Within DFT (PBE), trigonal Ga5AlP6 [P3m1, #156] (-1% biaxial strain in the (0001) plane) is found to have an energy relative to the unstrained cell of 2.487 meV/atom and a mean in-plane stress, positive in tension of -1.943 GPa. trigonal In5AlAs6 [P3m1, #156] (-1.5% biaxial strain in the (0001) plane) was studied in DFT-LDA, where its energy relative to the unstrained cell equals 4.969 meV/atom and its mean in-plane stress, positive in tension equals -1.998 GPa. orthorhombic SrTiNi2Zn [Amm2, #38] (+1% biaxial strain in the (001) plane) was studied in PET-OMat-S (machine-learned potential), where its energy relative to the unstrained cell equals 0.897 meV/atom and its mean in-plane stress, positive in tension equals 0.747 GPa. Within PET-OMat-S (machine-learned potential), trigonal Hf2Zr4CB5 [P3m1, #156] (-3% uniaxial strain along [0001]) is found to have an energy relative to the unstrained cell of 4.970 meV/atom and a uniaxial stress, positive in tension of -3.652 GPa. orthorhombic Pb2GeSi5 [Cmm2, #35] (+1.6% uniaxial strain along [001], other dimensions held) was studied in DFT (PBE), where its energy relative to the unstrained cell equals 1.839 meV/atom and its uniaxial stress, positive in tension equals 1.456 GPa. Within PET-MAD-S 1.6 (machine-learned potential), In2Ga3Sb5 [Imm2] (-3.6% uniaxial strain along [100]) is found to have an energy relative to the unstrained cell of 8.387 meV/atom and a uniaxial stress, positive in tension of -2.426 GPa. Within MACE-MPA-0 (machine-learned potential), monoclinic Ga3ScO6 [Cm, #8] (-3.6% biaxial strain in the (001) plane, other dimensions held) is found to have an energy relative to the unstrained cell of 34.63 meV/atom and a mean in-plane stress, positive in tension of -14.26 GPa. monoclinic AlPO4 [P21, #4] (+3% biaxial strain in the (010) plane, other dimensions held) was studied in MACE-MPA-0 (machine-learned potential), where its energy relative to the unstrained cell equals 5.463 meV/atom and its mean in-plane stress, positive in tension equals 1.797 GPa. rutile SnO2 (-1% biaxial strain in the (110) plane) was studied in DFT (PBEsol), where its energy relative to the unstrained cell equals 4.221 meV/atom and its mean in-plane stress, positive in tension equals -5.454 GPa. Within PBE+D3(BJ), trigonal Se [P3221, #154] (+2% biaxial strain in the (0001) plane) is found to have an energy relative to the unstrained cell of 1.525 meV/atom and a mean in-plane stress, positive in tension of 0.537 GPa. orthorhombic MgZnF4 [Cmmm, #65] (+3% shear strain between [010] and [001]) was studied in DFT (PBE), where its energy relative to the unstrained cell equals 1.376 meV/atom and its shear stress equals 1.249 GPa. Within PET-OMat-S (machine-learned potential), orthorhombic Re3Co5 [Pmm2, #25] (+1.2% biaxial strain in the (010) plane) is found to have an energy relative to the unstrained cell of 4.626 meV/atom and a mean in-plane stress, positive in tension of 4.776 GPa.